Computed values

1. step CH3OH* + Cl* → CH3O* + HCl* on Rh(111) with a preadsorbed Cl coverage of 6.0 nm⁻², A = 1.01 nm²: harmonic transition-state theory on rev-vdW-DF2 (remark: this method missed its lab check on clean surfaces' barriers) log10 k_fwd (s⁻¹ per site, unit coverages) at 200 °C -2.7, log10 k_fwd (s⁻¹ per site, unit coverages) at 300 °C 0.1, log10 k_fwd (s⁻¹ per site, unit coverages) at 400 °C 2.1, log10 of the reverse rate constant in s⁻¹ at 300 °C, per site at unit coverages 8.7
2. gaseous HNEtMe, name: ethylmethylamine: binary-encounter-Bethe (BEB) theory on Hartree-Fock orbitals with an ωB97M-V threshold peak total electron-impact ionisation cross-section 10.8 Å²
3. gaseous Bi(SH)3, name: tris(sulfanyl)bismuth: binary-encounter-Bethe (BEB) theory on Hartree-Fock orbitals with an ωB97M-V threshold (remark: not checked against measurements) peak total electron-impact ionisation cross-section 16.6 Å², electron energy at the ionization cross section maximum 58 eV
4. neutral V atom interacting with a neutral Zn atom in vacuum, zero of energy at infinitely separated atoms, lowest electronic state obtained: scalar-relativistic CCSD(T) (remark: not checked against measurements) potential energy of interaction with the atoms 1.2 Å apart 36.80 eV, potential energy of interaction with the atoms 1.3 Å apart 24.48 eV, potential energy of interaction with the atoms 1.5 Å apart 11.28 eV, potential energy of interaction with the atoms 1.6 Å apart 7.746 eV, potential energy of interaction with the atoms 1.8 Å apart 3.645 eV, potential energy of interaction with the atoms 2 Å apart 1.486 eV